First-principles data

| compound | system | theory | remark | result |
|---|---|---|---|---|
| the gas-phase reaction Si(OCH3)3(CH2CH2CH3) + SiF(OSiH3)3 → SiF(OCH3)2(CH2CH2CH3) + Si(OCH3)(OSiH3)3 | second reactant: a molecular model of a fluoride; surface modeled: silica | ωB97X-D3(BJ) | - | activation entropy at 298 K and 1 bar relative to the separated reactants on the singlet surface -245.6 J/(mol K); change in zero-point energy on going from the free reactants to the singlet transition state 8.3 kJ mol⁻¹ |
| SiH3CH3* ⟶ SiH2CH3* + H* at the Si-terminated (011) facet of IrSi (lattice constants b < a < c) | - | harmonic transition-state theory on optB88-vdW//rev-vdW-DF2 | the same calculation in rev-vdW-DF2 missed its lab check on barriers; the saddle has no imaginary mode on a rigid slab; it probably has a faster way to split; the saddle is mainly another motion than the bond's breaking | log10(kf/s⁻¹) at 200 °C 12.0; log10(kf/s⁻¹) at 300 °C 12.1; log10(kf/s⁻¹) at 400 °C 12.1; log10 of the reverse rate constant in s⁻¹ at 300 °C, per site at unit coverages 1.8; log10 of the reactive sticking coefficient at 300 °C -0.2 |
| dissociative ionization of gaseous Nb(SH)3 by electron impact to give Nb(SH)2 + SH⁺ + 2 e⁻ | - | PBE0-D3(BJ)//ωB97X-D3(BJ) | not checked against measurements; the neutral has a lower form | 0 K thermochemical threshold energy 13.89 eV |
| amorphous InGaZnO4 | Zn atom (bonded to 4 O; 3.83 Å from the defect) (the higher in shift of 2 such) at an O vacancy holding two H (charge +2; as one H on metal and a hydroxyl; the missing O was bonded to 3 In and 1 Ga; nearest metals In at 2.1 Å, In at 2.2 Å, Ga at 2.3 Å, In at 2.4 Å and Ga at 3.4 Å) | r²SCAN | not checked against measurements; a learned potential made the glass; without the cell's charged background, about 0.2 eV higher per unit of positive charge; with the core hole its sign may differ | initial-state Zn 1s core-level binding energy shift relative to the Zn average in the defect-free film 0.70 eV; initial-state Zn 1s core-level shift (CLS) from the same atom's binding energy in the pristine structure -0.04 eV |
| gas-phase dissociative ionization e⁻ + AlEt2Cl → AlEt2 + Cl⁺ + 2 e⁻ | - | PBE0-D3(BJ)//ωB97X-D3(BJ) | not checked against measurements | 0 K thermochemical threshold energy 18.11 eV |
| interstitial C at the coincidence interface of Al3Sc(111) with Si-terminated 3C-SiC(111) | areal solute density 1/1.16 nm⁻², commensurate 4:13 surface cells, θ = 13.9°, ε(SiC) = 4.1%, 4.1% | r²SCAN | not checked against measurements; an idealized interface, with no sites tried inside the SiC; the conductor would break within itself first; includes a transfer of charge that parted faces wouldn't have | EFS^seg, bulk Al3Sc interstitial site to SiC fracture surface (negative if bound) 0.27 eV |
| amorphous phase of In-Ga-Zn-O with 2:2:1 cation stoichiometry | Ga atom (bonded to 4 O; 3.71 Å from the defect) (the lower in coupling of 2 such) at interstitial H (charge -1; as H on metal; nearest metals In at 1.9 Å, In at 1.9 Å, Zn at 3.0 Å, Ga at 3.3 Å and In at 3.4 Å) | LAK on r²SCAN geometries | such values missed their lab check; a learned potential made the glass; usually not the lowest form at this charge | ⁷¹Ga C_Q -17.8 MHz |
| the aqueous cleavage of the Si-N bond of Si(SiH3)(NH2)2-NHSiH3 (a cluster model of silicon-rich nitride) by HF2⁻ | 3 further explicit waters, etchant at 1 mol/L, associative path | ωB97M-V/SMD//B3LYP-D4 | this method missed its lab check; the change with temperature is unreliable; probably overstates the barrier, as another protonated group would leave first; ωB97M-V's Si-N barriers are far below those from measured etch rates | ΔG‡ at 80 °C (maximum rise in G from the reactants or any prior minimum) 69.2 kJ mol⁻¹; log10 of the per-bond transition state theory rate in s⁻¹ at 80 °C in 1 M etchant 2.6 |
| free-standing 1H-WS2 monolayer with one top-face S monovacancy and a single Se atom on the sheet | at the transition state for permeation | r²SCAN+rVV10 | bonds of the sheet break open; the guest pulls one of the sheet's atoms from its place; within the noise | harmonic wavenumber of the guest with the sheet held still (3rd highest mode, negative if imaginary) -97 cm-1 |
| the gas-phase dissociative electron attachment e⁻ + InO(OH) → InO⁻ + OH | - | ωB97M-V//ωB97X-D3(BJ) | not checked against measurements | 0 K thermochemical threshold energy 0.77 eV |
| bare Mo(110) surface | reaction SiMe3(OMe) → SiMe3* + OMe* (SiMe3(OMe) = methoxytrimethylsilane), 1.12 nm² periodic slab model | r²SCAN+rVV10 | not checked against measurements | annealed-surface reaction energy, separated reactants to adsorbed products -2.18 eV |
| α-cristobalite SiO2(101) slab bearing 4.9 single silanols (≡Si-OH) per square nanometer of surface | band of the skeletal bend at C bonded to Mo and O (mixed with the skeletal bend at Mo bonded to five C and O; the 2nd highest in wavenumber of 4 such; 3 modes per cell) at the reacting site after the step Mo(CO)6 → Mo(CO)5* + CO, slab model with a cell area of 1.6 nm² | r²SCAN+rVV10 | such values missed their lab check in r2SCAN+rVV10; the product may have lower forms | intensity-weighted centroid of the harmonic frequencies 554 cm-1; harmonic frequency ω of the deuterated analog (D for H) 554 cm-1 |
| a-HfO2 slab with 6.7 surface OH per nm² | iodoethane adsorbed, 1.19 nm² periodic slab model | transition-state theory on optB88-vdW//r²SCAN+rVV10 | not checked against measurements; one patch of a glass that a learned potential made | Arrhenius Ea for molecular desorption at 250 °C 0.78 eV; decadic logarithm of the molecular desorption rate constant in s⁻¹ at 150 °C 6.9; decadic logarithm of the molecular desorption rate constant in s⁻¹ at 250 °C 8.7; decadic logarithm of the molecular desorption rate constant in s⁻¹ at 350 °C 9.9; decadic logarithm of the molecular desorption rate constant in s⁻¹ at 450 °C 10.7 |
| NH2/NH-terminated β-Si3N4(0001) (6.0 NH2 nm⁻², 6.0 NH nm⁻²) | reaction N-SiH(NMe2)2* + N2H4 → N-SiH(NMe2)(NHNH2)* + HNMe2 (co-reactant's ligand exchange; following N-H* + SiH(NMe2)3 → N-SiH(NMe2)2* + HNMe2; the grafted Si is bonded to one NH of the surface), 1.50 nm² simulation cell | transition-state theory on HSE06-D3(BJ)//r²SCAN+rVV10 | r2SCAN+rVV10 missed its lab check on barriers; a higher saddle may lie on the way | log10 of the number of barrier crossings per second per free site from the gas at 1 Torr, 100 °C -13.8; log10 of the number of barrier crossings per second per free site from the gas at 1 Torr, 200 °C -10.6; log10 of the number of barrier crossings per second per free site from the gas at 1 Torr, 300 °C -8.6; log10 of the number of barrier crossings per second per free site from the gas at 1 Torr, 400 °C -7.1; lg(k/s⁻¹), adsorbed state → TS, at 100 °C -8.6; lg(k/s⁻¹), adsorbed state → TS, at 200 °C -4.3 |
| charge-compensated Y-doped tetragonal HfO2 (P42/nmc) with Y on 12.5% of cation sites and vacancies on 3.12% of O sites | cell and ions relaxed to zero stress, single Hf28Y4O62 SQS cell | HSE06 on r²SCAN+rVV10 geometries | not checked against measurements; the tetragonal cell is distorted, and is tetragonal only on average | calculated energy gap (counting any defect levels) 6.02 eV |
| short-circuited SrRuO3/PbTiO3/SrRuO3 (001) capacitor with a tetragonal P4mm film and SrO-terminated electrodes | 17 cation planes thick, ending in TiO2, cubic perovskite SrRuO3 strained to fit the film, abrupt single-domain model, with Hf in place of all the outermost cations at its top interface, polarized away from the top interface, planes counted from the interface that the polarization points away from | r²SCAN+rVV10 | not checked against measurements | average cation charge from Bader analysis in cation layer 13 2.31 e; average cation charge from Bader analysis in cation layer 14 1.43 e; average cation charge from Bader analysis in cation layer 15 2.30 e; average cation charge from Bader analysis in cation layer 16 1.43 e; average cation charge from Bader analysis in cation layer 17 2.28 e |
| C absorbed interstitially just under the (110) surface of Ta | C areal density 1.6 nm⁻², energetically preferred site between 2.15 and 4.3 Å deep | rev-vdW-DF2 | this method missed its lab check on pure metals | energy change on absorbing C from CH4(g) and releasing 2 H2(g) (negative if energetically favourable) 0.04 eV; E − E(C on surface) -0.03 eV |
| hydrogen-passivated (2×1) reconstruction of the silicon (001) surface, outside the reaction site | reaction C2H4(g) → C2H4* (addition to dangling bonds; one C atom bonds to each site) at the two atoms of one dimer (bare Ge and bare Ge), 2.36 nm² simulation cell | r²SCAN+rVV10 | - | zero-point vibrational energy (ZPVE) correction to the barrier height, measured from the adsorbed state -0.02 eV; ZPE(TS) − ZPE(separated reactants) 0.05 eV; ΔZPE_ads before reaction 0.07 eV; ΔZPE of reaction (separated reactants → product) 0.09 eV |
| product adduct in the gas-phase ligand-exchange reaction of MoF6 with Al(C2H5)3 to give Mo(C2H5)F5 and Al(C2H5)2F | 2S+1 = 1 | ωB97X-D3(BJ) | - | S − ΣS(free reactants) at 298 K, 1 bar -192.3 J/(mol K); length of the additional Mo-H bond between the two reactants 2.40 Å; Mayer bond order (MBO) of the additional Mo–H bond linking the reactants 0.12; length of the additional F-Al bond between the two reactants 1.82 Å; Mayer bond order (MBO) of the additional F–Al bond linking the reactants 0.54; overall charge on the first reactant's atoms by Hirshfeld (stockholder) partitioning -0.15 e |
| the reaction Al(N(CH3)2)2* → Al(N(CH3)2)* + N(CH3)2* on Al-terminated Al3Ta(110) | - | RPBE//rev-vdW-DF2 | this method puts whole depositions too far uphill | reaction energy relative to isolated adsorbed species, without coadsorbate interactions 0.50 eV |
| the reaction CF3C(O)O* → CF2C(O)O* + F* on Rh(211) | - | optB88-vdW//rev-vdW-DF2 | the same calculation in rev-vdW-DF2 missed its lab check | transition-state energy relative to the adsorbed reactant 1.25 eV |
| bare C54-TiSi2(001) | reaction BuSH → C4H9S* + H* (by C-H scission; BuSH = butanethiol), 1.57 nm² cell | r²SCAN+rVV10 | other bonds change too; the slab has a lower form | Bader charge of the reacting Ti atom at the transition state 1.38 e; Bader charge of the reacting Si atom at the transition state -0.27 e; Bader charge of the reacting C atom at the transition state -0.32 e; Bader charge of the reacting H atom at the transition state -0.29 e |
| a-Al2O3 slab with 7.2 surface OH per nm² | reaction O-H* + AlMe2(OiPr) → O-AlMe2* + iPrOH (AlMe2(OiPr) = isopropoxodimethylaluminium) at a full inhibitor layer of acetylacetone (enol) (bound by Hacac + OH* → C5H7O2* + H2O; 3.6 per nm²), 1.11 nm² periodic slab model | HSE06-D3(BJ)//r²SCAN+rVV10 | not checked against measurements; one patch of a glass that a learned potential made; the slab has a lower form | transition-state energy relative to the separated reactants 0.75 eV; activation barrier relative to the adsorbed state 2.32 eV; ΔE‡ shift of the TS level by the inhibitor (inhibited − uninhibited, best site on each) 3.16 eV; ΔE_rxn (separated reactants → adsorbed products) -0.47 eV; ΔE, separated reactants → separated products -0.92 eV |
| c-Si | tungsten interstitial, charge +1, spin 1/2, about C3v symmetry, nucleus: Si with 4 Si at 2.35 to 2.36 Å, 4.53 Å from the atom with the most spin, mean of 3 alike | HSE | sensitive to the k-mesh; the isotropic part lacks core polarization | weakest principal silicon-29 hyperfine coupling -7.98 MHz; middle principal silicon-29 HFC value by magnitude -8.01 MHz; largest-magnitude principal value of the ²⁹Si hyperfine tensor -9.31 MHz |